Calculated properties

| Compound | Symmetry | System | Functional | Remark | Result |
|---|---|---|---|---|---|
| a-GeS2 | - | reaction S-S + H2 → S-H + H-S of one molecule with one S-S bond, at one 2.05 Å bond picked for a low transition state and as typical, with the attacked S bonded to 1 S and 1 Ge, and the leaving S to 1 S and 1 Ge at an angle of 100° to the bond | transition-state theory on r2SCAN+rVV10 | not checked against measurements; a learned potential made the glass; other bonds change too; includes a lasting rearrangement of the glass; no tunnelling or back reaction | log10 per-bond rate (s⁻¹, equilibrated with 1 bar of gas, 400 °C) -9.4; log10 per-bond rate (s⁻¹, equilibrated with 1 bar of gas, 900 °C) -2.5 |
| clean Rh(111) | - | band of the symmetric N-H stretch of NH2 bonded to N and Rh (one mode per cell) at the reacting site after the step N2H4 → NHNH2* + H* (N2H4 dissociates at a bond to H), 1.0 nm² surface cell | rev-vdW-DF2 | such values missed their lab check in r2SCAN+rVV10; the product may have lower forms | harmonic vibrational frequency 3246 cm^-1 |
| reaction Ni(CO)4* → Ni(CO)3* + CO* on Ni-terminated δ-Ni2Si(100) (axes b < a < c) precovered with 3.8 CO per nm² | - | supercell area of 1.05 nm² | RPBE//rev-vdW-DF2 | the layer rearranges into a higher form than its reference, and a lower one may exist; it may split as it lands; only an estimate, as no saddle converged | E_a from the adsorbed reactant 0.06 eV |
| wurtzite-structure AlN containing 8.33 at.% zinc and 8.33 at.% titanium relative to total cations | - | (0001) epitaxial film, biaxial strain of +3%, alloy modelled by one Al40Zn4Ti4N48 SQS, spatially uniform P reversal passing through hexagonal BN-like layers | DFT (LDA) | not checked against measurements | polarization switching barrier 129.2 meV per formula unit; energy offset of the reversed-polarization state from the starting state, without dopant migration 1.6 meV per formula unit; spontaneous polarization P_s (half the switched charge along c) 114.2 μC/cm2 |
| InSb:Se (F-43m, N_Se = 2.3×10²⁰ cm⁻³, 1.56% of Sb sites) | - | periodic dopant array, charge state q = 0, cell fixed to the undoped r2SCAN+rVV10 lattice, no SOC | TASK on r2SCAN geometries | not checked against measurements | doping-induced valence band edge shift (aligned at the host cores) -0.034 eV; VBM spectral weight 98 %; fraction of the valence band edge state on selenium 0.4 %; CBM energy of the doped crystal relative to the pristine CBM, after alignment at the host cores -0.100 eV; conduction-band-edge spectral weight after doping 94 %; selenium character of the conduction band edge 1.2 % |
| ZrN | Fm-3m, no. 225 | under uniaxial tension along [210], all other stress components relaxed | DFT-r2SCAN | - | dilatation at 1% applied strain in tension 0.5 %; dilatation at 2.5% applied strain in tension 1.3 %; dilatation at 5% applied strain in tension 2.6 %; dilatation at 7.5% applied strain in tension 3.9 %; dilatation at 10% applied strain in tension 5.3 %; dilatation at 12.5% applied strain in tension 6.7 % |
| α-Al2O3(0001) (hydroxylated, bridging OH: 15.3 nm⁻²) | - | band of the antisymmetric Hf-O stretch of O bonded to two Al and Hf (mixed with the skeletal bend at Al bonded to six O; one mode per cell) at the reacting site before the step O-H* + (O)2HfCl2* → (O)3HfCl* + HCl (earlier: HfCl4 binds at O-H and loses Cl as HCl, then the grafted group loses Cl as HCl to another O-H), 1.4 nm² surface cell | r2SCAN+rVV10 | such values missed their lab check in r2SCAN+rVV10; less sure, as it couples to atoms that were held | harmonic vibrational frequency 777 cm^-1; harmonic vibrational frequency upon H-to-D isotopic substitution 782 cm^-1 |
| hexagonal La2O3 | P-3m1, no. 164 | Pd_{i} | G0W0 from r2SCAN + r2SCAN relaxation energies | a lower state may be missing; less sure for a partly filled d or f shell; r2SCAN misplaces the host's 4f levels; the host's gap may be too narrow; not converged with the cell's size; not checked against measurements | (0/2-) thermodynamic transition level above the valence band edge 4.27 eV |
| polar o-phase (Pca21) ZrO2 (011) film with 8 layers of metal ions and vacuum on both sides | - | bulk P ∥ c, clean slab | one-shot HSE06 on r2SCAN+rVV10 orbitals and geometries | not checked against measurements; it may have no barrier to the lower form; only metastable; the k-mesh can miss a band edge | bulk-based EA of the positively polarized surface 0.48 eV; electron affinity from the bulk CBM at the negative polar surface 2.19 eV |
| unpassivated clean InN(10-10) surface | - | reaction Ga(C2H5)3(g) → Ga(C2H5)2* + C2H5* (dissociative adsorption; Ga(C2H5)2 goes to the N atom and C2H5 to the In atom) at two top atoms that face each other across a trough (bare In and bare N), 1.61 nm² supercell | r2SCAN+rVV10 | this method missed its lab check on barriers | forward reaction barrier from the adsorbed state 0.07 eV; TS energy vs. separated reactants -2.16 eV; barrier for the reverse reaction 0.28 eV |
| rutile SnO2 | P42/mnm | W on Sn's site, charge +1, spin 1/2, about D2h symmetry, nucleus: W with 6 O at 1.95 to 1.99 Å, part of the defect and with the most spin | PBEsol on HSE06 geometries | transition-metal guests' couplings missed their lab check; sensitive to the k-mesh; the orbital term is left out, and may be large; the isotropic part lacks core polarization | dipolar hyperfine constant T(¹⁸³W) (A∥ = A_iso + 2T) -31.2 MHz |
| Ta4N3 | I4/mmm | interstitial Cr, vacancy-ordered rock-salt structure | DFT-r2SCAN | - | Bader charge on Cr 0.07 e; local magnetic moment on Cr 0 μ_B; Ω_rel 12.8 Å³; minimum Cr-N distance 2.19 angstrom; minimum Cr-Ta distance 2.25 angstrom |